First-principles data

Rh5Sn (R32) by DFT (PBEsol) -> density of states within about 0.2 eV of the Fermi level 1.587 states/eV per atom, shear modulus (Hill average) 80.05 GPa, Young's modulus (Hill average) 217.0 GPa, elastic constant C11 378.3 GPa, elastic constant C12 189.2 GPa, elastic constant C13 177.5 GPa
Ti3S5Se (Cm) by rVV10 -> density of states within about 0.2 eV of the Fermi level 0.179 states/eV per atom, shear modulus (Hill average) 25.69 GPa, Young's modulus (Hill average) 63.69 GPa, Poisson's ratio (Hill average) 0.240
W₂VN₃ (No. 8) by HISS+SOC -> density of states within about 0.2 eV of the Fermi level 0.425 states/eV per atom
NiRuMo₂ (No. 47) by DFT (PBEsol) -> density of states within about 0.2 eV of the Fermi level 0.932 states/eV per atom, mean Fermi velocity 3.574 10⁵ m/s, shear modulus (Hill average) 111.2 GPa, Young's modulus (Hill average) 294.9 GPa, Drude plasma energy (mean over directions) 6.161 eV, resistivity times mean free path, ρλ (mean over directions) 7.141 10⁻¹⁶ Ω m²
Ta3MoSnP3 (Amm2) by WC -> density of states within about 0.2 eV of the Fermi level 0.458 states/eV per atom
Al₅N₂As₃ (No. 8) by DFT (PBEsol) -> density of states within about 0.2 eV of the Fermi level 0.059 states/eV per atom
Pt₈Re (No. 139) by DFT-LDA -> density of states within about 0.2 eV of the Fermi level 1.253 states/eV per atom
Co₂LaB₂ (No. 70) by HSE06 hybrid DFT -> density of states within about 0.2 eV of the Fermi level 0.334 states/eV per atom
Cs2Ta2TeSSe4 (P1), on the lattice of Cs2V2TeSSe4 by DFT (PBEsol) -> density of states within about 0.2 eV of the Fermi level 0.214 states/eV per atom
Zr5Ni3 (P4/mmm), on the lattice of Ti5Ni3 by vdW-DF3-opt2 -> density of states within about 0.2 eV of the Fermi level 0.835 states/eV per atom
InTa₃ (No. 223) by r2SCAN meta-GGA -> density of states within about 0.2 eV of the Fermi level 1.383 states/eV per atom
Ga₂Ir₂YMg (No. 164), (0001)-plane biaxial strain: +1% by HSE06 hybrid DFT -> density of states within about 0.2 eV of the Fermi level 0.170 states/eV per atom, energy relative to the unstrained cell 3.431 meV/atom, mean in-plane stress, positive in tension 3.079 GPa
1T-SiTe₂ (No. 164), (0001)-plane biaxial strain: +2.4% by HSE06 hybrid DFT -> density of states within about 0.2 eV of the Fermi level 0.341 states/eV per atom, mean Fermi velocity 4.019 10⁵ m/s
A15 PtTi₃, (111)-plane biaxial strain: -1% by r2SCAN meta-GGA -> density of states within about 0.2 eV of the Fermi level 1.158 states/eV per atom, energy relative to the unstrained cell 2.171 meV/atom, mean in-plane stress, positive in tension -2.396 GPa
Rh₂Mo (No. 63) by HISS+SOC -> density of states within about 0.2 eV of the Fermi level 0.491 states/eV per atom
AlZnNi₃La (No. 10) by r2SCAN meta-GGA -> density of states within about 0.2 eV of the Fermi level 0.709 states/eV per atom, Drude plasma energy (mean over directions) 4.271 eV, resistivity times mean free path, ρλ (mean over directions) 12.38 10⁻¹⁶ Ω m²
NaIn3 (I4/mmm) by DFT (PBEsol) -> density of states within about 0.2 eV of the Fermi level 0.428 states/eV per atom, mean Fermi velocity 10.13 10⁵ m/s
Nb2CSb MAX phase (P63/mmc) by DFT (PBEsol) -> density of states within about 0.2 eV of the Fermi level 0.569 states/eV per atom
Sn₃S (No. 167) by MS1 -> density of states within about 0.2 eV of the Fermi level 0.510 states/eV per atom
Ti₅W (No. 155), same cell size and shape as WAl₅ by PBEsol+SOC -> density of states within about 0.2 eV of the Fermi level 1.230 states/eV per atom
NbSiP (P4/nmm), +4.5% shear strain between [001] and [110] by OFR2 -> density of states within about 0.2 eV of the Fermi level 0.192 states/eV per atom, energy relative to the unstrained cell 4.945 meV/atom, shear stress 3.015 GPa
L10 CuAu (No. 123) by HSE12 -> density of states within about 0.2 eV of the Fermi level 0.174 states/eV per atom
GaAu₂Mn (No. 225), uniaxially strained by +2.4% along [110] by SCAN+rVV10 -> density of states within about 0.2 eV of the Fermi level 0.354 states/eV per atom, mean Fermi velocity 9.359 10⁵ m/s, spin polarisation near the Fermi level -19.11 %, largest spin moment on one atom 4.119 μB
Ga₂NSb (No. 26), P = 6 GPa by HSEsol+SOC -> density of states within about 0.2 eV of the Fermi level 0.116 states/eV per atom
Cd3Pt4Ga (I4/mmm) by optB88-vdW -> density of states within about 0.2 eV of the Fermi level 0.258 states/eV per atom
BiSnAu (No. 216) by r2SCAN meta-GGA -> density of states within about 0.2 eV of the Fermi level 0.372 states/eV per atom, mean Fermi velocity 7.409 10⁵ m/s, elastic constant C11 97.17 GPa, elastic constant C12 57.88 GPa, elastic constant C44 -0.80 GPa
PdPtAl₂ (No. 123) by HSE06 hybrid DFT -> density of states within about 0.2 eV of the Fermi level 0.260 states/eV per atom, mean Fermi velocity 11.78 10⁵ m/s, shear modulus (Hill average) 46.29 GPa, Young's modulus (Hill average) 128.0 GPa, elastic constant C11 205.4 GPa, elastic constant C12 172.2 GPa
ZnRh₂Sc₂ (No. 71) by DFT (PBEsol) -> density of states within about 0.2 eV of the Fermi level 0.544 states/eV per atom, shear modulus (Hill average) 38.22 GPa, Young's modulus (Hill average) 104.7 GPa, Drude plasma energy (mean over directions) 4.345 eV, resistivity times mean free path, ρλ (mean over directions) 12.85 10⁻¹⁶ Ω m², Poisson's ratio (Hill average) 0.369
AlTaNb₆ (No. 65) by DFT (PBEsol) -> density of states within about 0.2 eV of the Fermi level 1.043 states/eV per atom, shear modulus (Hill average) 53.27 GPa, Young's modulus (Hill average) 145.2 GPa, Poisson's ratio (Hill average) 0.363, longitudinal speed of sound in a polycrystal 5.197 km/s, transverse speed of sound in a polycrystal 2.407 km/s
NbZr₂HfN₄ (No. 47) by DFT (PBEsol) -> density of states within about 0.2 eV of the Fermi level 0.333 states/eV per atom, shear modulus (Hill average) 164.6 GPa, Young's modulus (Hill average) 414.4 GPa, Poisson's ratio (Hill average) 0.259, longitudinal speed of sound in a polycrystal 7.369 km/s, transverse speed of sound in a polycrystal 4.202 km/s
Sc2IrGa (Fm-3m) by r2SCAN meta-GGA -> density of states within about 0.2 eV of the Fermi level 0.431 states/eV per atom, mean Fermi velocity 5.235 10⁵ m/s, shear modulus (Hill average) 52.13 GPa, Young's modulus (Hill average) 137.8 GPa, elastic constant C11 176.7 GPa, elastic constant C12 104.8 GPa
GaAlNAs (P2221) by N12-SX (remark: doubtful: the average over energy may be far from the value at the Fermi level itself, and can even change the other way) -> density of states within about 0.2 eV of the Fermi level 0.074 states/eV per atom